Computed values

## Tl3F4 (space group R-3m)
r2SCAN results
V/N: 23.4 Å³ per atom

## I1 Ir1 La1 (space group P-3m1)
r2SCAN+rVV10 results
V/N: 31.8 Å³ per atom